DFT results

r2SCAN+rVV10 run on La4ZnSe3 (space group I4/mmm) finished: interband ε2 (0.5 eV) = 42, interband ε2 (0.75 eV) = 26, interband ε2 (1 eV) = 22, interband ε2 (1.25 eV) = 17, interband ε2 (1.5 eV) = 13, interband ε2 (2 eV) = 7.6
r2SCAN meta-GGA run on Na₃PmEr₂S₆ (space group C2/m, No. 12) (remark: 4f levels left out) finished: energy above hull = 4 meV/atom, density = 4.50 g/cm³